formula & system & method & remark & ground-state IAO charge of O [e] \\
\hline
HfO2/SiO2 bilayer on (001) silicon & O atom (bonded to 3 Si at 1.84 to 1.85 Å; 4.8 Å from the defect's centre; 2.3 Å into the amorphous SiO2 from the Si/SiO2 interface at the channel's lower face) at an O vacancy (charge +2; 2.6 Å into the amorphous SiO2 from the SiO2/HfO2 interface nearest the channel's lower face) in a stack & HSE06 & one small model of the interface; includes a wider rearrangement of the stack; atoms move off their sites & -0.82 \\